First-principles data

Ta(NtBu)(NEt2)3 adsorbed on β-Si3N4(0001) with 6.0 NH2 and 6.0 NH per nm², non-dissociative adsorption, θ = 0.67 nm⁻² by HSE06-D3//r2SCAN+rVV10 (remark: not checked against measurements) -> energy of adsorption, negative when adsorption is favorable -1.05 eV
atomic Cl adsorbed on α-cristobalite SiO2(101) with 4.9 F per nm², at an adsorbate coverage of 0.61 per square nanometre by ωB97M-V//r2SCAN+rVV10 (remark: not checked against measurements) -> energy of adsorption, negative when adsorption is favorable -0.12 eV, ΔE_ads relative to ½ Cl2(g) 1.13 eV